First-principles data

[DFT (r2SCAN)] TiCr₂NbO₈ in Cmmm, orthorhombic: density = 4.978 g/cm³, mean distance to the nearest neighbour = 1.947 Å, lattice constant a = 6.435 Å, lattice constant b = 6.473 Å, lattice constant c = 5.970 Å, mean distance from the Cr site to its 6 nearest neighbours = 1.946 Å
[DFT (PBE)] ordered Si₀.₅Ge₀.₅ in Cm, monoclinic, biaxial ε∥ = -0.8%, (010) plane: longest distance from Si to its first shell of neighbours = 2.425 Å, strain normal to the (010) plane = 0.371 %
[PET-OMat-S (machine-learned potential)] Pd₅RuGe₃ in Amm2, orthorhombic: shear modulus (Hill average) = 36.63 GPa, Young's modulus (Hill average) = 101.9 GPa, Poisson's ratio (Hill average) = 0.391, longitudinal speed of sound in a polycrystal = 4.471 km/s, transverse speed of sound in a polycrystal = 1.894 km/s, elastic Debye temperature = 256.4 K
[DFT (PBE)] BaLaSn2O6 in R32, at 3 GPa: lattice constant a = 5.964 Å, lattice constant c = 14.41 Å, density = 6.839 g/cm³, mean distance to the nearest neighbour = 2.221 Å, shortest distance from Ba to its first shell of neighbours = 2.655 Å, longest distance from Ba to its first shell of neighbours = 2.655 Å
[DFT (PBEsol)] Sc₈O₈STe₃ in P4/mmm, tetragonal, using the Y₈O₈STe₃ cell parameters: mean distance to the nearest neighbour = 2.400 Å, mean distance from the Sc site to its 4 nearest neighbours = 2.140 Å
[DFT (PBEsol)] RuNiSi4 in R-3m, at 5 GPa: volume = 14 Å³ per atom
[PBE+D4] GaAl2PAs2 in Imm2 (remark: doubtful): mean electron effective mass = 0.22 electron masses
[SevenNet-0 (machine-learned potential)] KZnBi in P4/nmm: volume = 32 Å³ per atom